Formula  Space group  Case  Theory  V/N [A^3/atom]
rhombohedral Cd₃Pb₂Se₃Te₂  #160  -  SevenNet-0 (machine-learned potential)  36.0
cubic PuIn₂ intermetallic  #227  -  DFT-HSE06  25.6
rhombohedral Ti₃Nb₄N₇ (titanium niobium nitride)  #166  at a pressure of 1.5 GPa  PET-OMat-S (machine-learned potential)  10.4
Ca2TiSnPN3  Pm  +2.4% biaxial strain in the (001) plane  PET-OMAD-S (machine-learned potential)  15.0